[vdW-DF-cx] CoRuNi in P3m1: density of states within about 0.4 eV of the Fermi level = 1.419 states/eV per atom, largest spin moment on one atom = 1.394 μB
[RPBE] monoclinic Co8 Ir1 Ta2 Ti1 in Cm: density of states within about 0.4 eV of the Fermi level = 1.153 states/eV per atom
[r2SCAN] trigonal Te3 Ti2 in P-31c, uniaxial ε_[0001] = +1.6%, ε_⊥ = 0: density of states within about 0.4 eV of the Fermi level = 0.766 states/eV per atom, energy relative to the unstrained cell = 1.547 meV/atom, uniaxial stress, positive in tension = 1.389 GPa
[PBE] Ni5CuSe6 in R-3: density of states within about 0.4 eV of the Fermi level = 0.694 states/eV per atom
[r2SCAN+rVV10] Bi7AsSe4 in P3m1: density of states within about 0.4 eV of the Fermi level = 0.366 states/eV per atom
[WC] WFe in Cmmm: density of states within about 0.4 eV of the Fermi level = 0.822 states/eV per atom, largest spin moment on one atom = 1.858 μB
[LDA] monoclinic Bi2 Ni1 O8 Sn1 in C2/m (remark: doubtful: a missing or small moment may come from starting with too little spin, or none): density of states within about 0.4 eV of the Fermi level = 0.417 states/eV per atom
[rev-vdW-DF2] rhombohedral C5 Hf8 in R-3m, (0001) biaxial strain, ε = -1%: density of states within about 0.4 eV of the Fermi level = 0.393 states/eV per atom